Computed values

In$_{2}$AuSb$_{2}$ (space group P$\bar{3}$m1) (under an applied pressure of 1 GPa) was studied in SevenNet-l3i5 (machine-learned potential), where its volume equals 25.0 Å³/atom.
Within GGA-PBE, Fe$_{4}$TaY (space group P$\bar{6}$m2) (spin polarization neglected) is found to have a volume of 13.8 Å³/atom.